CH2CHCHCH2(ads) → CH2CHCHCH(ads) + H(ads) on the Rh(100) surface
functional: optB88-vdW//rev-vdW-DF2
remark: the same calculation in rev-vdW-DF2 missed its lab check
activation energy (E_a) relative to the adsorbed reactant state: 0.60 eV
apparent activation energy relative to the gas-phase reactant: -2.03 eV

(CH3)2NNH2* dissociation into N(CH3)2* and NH2* on Ru(0001) with 2.9 preadsorbed PF3 per nm², 1.02 nm² cell
functional: optB88-vdW//rev-vdW-DF2
remark: the same calculation in rev-vdW-DF2 missed its lab check on clean surfaces' barriers
activation energy (E_a) relative to the adsorbed reactant state: 0.43 eV
E_TS(covered) − E_TS(clean), both relative to the gas phase: -0.29 eV